Computed values

| Compound | Case | Method | Remark | Result |
|---|---|---|---|---|
| antipolar Pbca HfO₂ (010) slab in vacuum (6 cation layers) | indexed on a 10.0 × 5.2 × 5.0 Å cell, at +3% biaxial strain, bare | PBEsol on r2SCAN+rVV10 geometries | not checked against measurements | surface energy per unit area (mean of both faces, relative to the equally strained crystal) 1.46 J m-2; relative energy (unstrained monoclinic P21/c bulk taken as zero) 522.4 meV per cation; energy of the equally strained parent crystal relative to the unstrained bulk monoclinic (P21/c) phase 117.1 meV per cation; absolute electrostatic potential energy difference between the vacuum regions on either side of the slab 0.00 eV |
| Pca2₁ Hf₀.₅Zr₀.₅O₂ with 3.12% Mg on cation sites, compensated by vacancies on 1.56% of O sites | (001) film at -1% biaxial strain, one quasi-random Zr16Hf15MgO63 cell, single domain, axis 1 the long one and 3 along the polarization as counted from fluorite | DFT-LDA | not checked against measurements | elastic stiffness constant C11 423 GPa; elastic stiffness constant C22 400 GPa; elastic stiffness constant C33 408 GPa; elastic stiffness constant C23 146 GPa; elastic stiffness constant C13 142 GPa; elastic stiffness constant C12 187 GPa |
| β-phase ZrF₄(1̄11) | ligand transfer F* + BCl3 → Cl* + BFCl2, which hands Cl to a top Zr atom (originally bonded to 6 F), 1.80 nm² cell | r2SCAN+rVV10 | - | zero-point energy correction to the activation barrier, relative to the adsorbed state -0.01 eV; ΔZPE of the transition state relative to the separated reactants 0.01 eV; zero-point energy contribution to the adsorption energy prior to reaction 0.02 eV; ZPE(separated products) − ZPE(separated reactants) 0.02 eV |
| amorphous SiO2 with 4.1 Si-CH3 per nm² | band of the rock of CH3 bonded to Si (mixed with the motion of the slab's own bonds; the higher in wavenumber of 2 such; 11 modes per cell), 1.5 nm² cell | DFT (PBEsol) | not checked against measurements; one small patch, and a learned potential made the glass; less sure, as it couples to atoms that were held; rough, from few k-points | I_IR per cell (in-plane, x + y) 1500 km/mol |